{"formula": "AuSn2In", "sg": "I4/mmm", "xc": "DFT-PBEsol", "density of states within about 0.2 eV of the Fermi level [states/eV per atom]": 0.399, "Drude plasma energy (mean over directions) [eV]": 8.372, "Drude plasma energy (in the basal plane) [eV]": 8.241, "Drude plasma energy (along c) [eV]": 8.629, "resistivity times mean free path, ρλ (mean over directions) [10⁻¹⁶ Ω m²]": 9.196, "resistivity times mean free path, ρλ (in the basal plane) [10⁻¹⁶ Ω m²]": 9.385}
{"formula": "Mo₃Cr", "sg": "Pm3̄n, no. 223", "xc": "DFT (r2SCAN)", "density of states within about 0.2 eV of the Fermi level [states/eV per atom]": 0.568, "shear modulus (Hill average) [GPa]": 109.0, "Young's modulus (Hill average) [GPa]": 288.4, "elastic constant C11 [GPa]": 531.6, "elastic constant C12 [GPa]": 141.9, "elastic constant C44 [GPa]": 72.33}
{"formula": "Ti₂PtN", "sg": "R3̄m, no. 166", "xc": "r²SCAN+SOC", "density of states within about 0.2 eV of the Fermi level [states/eV per atom]": 0.546, "mean Fermi velocity [10⁵ m/s]": 3.563}
{"formula": "Hf4ZrRh", "sg": "P4/mmm", "xc": "hybrid DFT (HSE06)", "density of states within about 0.2 eV of the Fermi level [states/eV per atom]": 0.725}
{"formula": "Pd₇Cd", "sg": "Fm3̄m, no. 225", "xc": "hybrid DFT (HSE06)", "density of states within about 0.2 eV of the Fermi level [states/eV per atom]": 1.114}
{"formula": "ordered Hf₁.₅Ti₀.₅CN", "sg": "P4/mmm, no. 123", "xc": "r²SCAN+SOC", "density of states within about 0.2 eV of the Fermi level [states/eV per atom]": 0.245}
{"formula": "Na₂MnSnSTe₃", "sg": "Cm, no. 8", "xc": "PBEsol+SOC", "density of states within about 0.2 eV of the Fermi level [states/eV per atom]": 0.226, "largest spin moment on one atom [μB]": 3.832, "largest orbital moment on one atom, in size [μB]": 0.047}
{"formula": "A15 Ta₃Au", "xc": "TM", "density of states within about 0.2 eV of the Fermi level [states/eV per atom]": 1.435}
{"formula": "In3SbTe2", "sg": "P-3m1", "xc": "hybrid DFT (HSE06)", "density of states within about 0.2 eV of the Fermi level [states/eV per atom]": 0.253}
{"formula": "Ga₄NP₂As", "sg": "Amm2, no. 38", "xc": "DFT-PBEsol", "density of states within about 0.2 eV of the Fermi level [states/eV per atom]": 0.094}
{"formula": "ordered YHf₀.₅Ti₁.₅Ir₂", "sg": "C222, no. 21", "case": "uniaxial strain ε = +0.8% along [100]", "xc": "DFT (r2SCAN)", "density of states within about 0.2 eV of the Fermi level [states/eV per atom]": 0.940, "energy relative to the unstrained cell [meV/atom]": 0.458, "uniaxial stress, positive in tension [GPa]": 1.071}
{"formula": "HfMnCuRh", "sg": "F4̄3m, no. 216", "case": "with the lattice vectors of HfMnIrRh", "xc": "DFT (LDA)", "density of states within about 0.2 eV of the Fermi level [states/eV per atom]": 0.839, "mean Fermi velocity [10⁵ m/s]": 3.656, "spin polarisation near the Fermi level [%]": -14.58, "largest spin moment on one atom [μB]": 3.405}